Calculations on tetragonal BaSrHfTiO6 (I-4) with DFT (PBEsol) (remark: doubtful: the cell and its end members may not have kept one structure) yield an enthalpy of mixing ΔH_mix from the I-42m end members BaSrHf2O6 and BaSrTi2O6 of 6.038 meV per atom.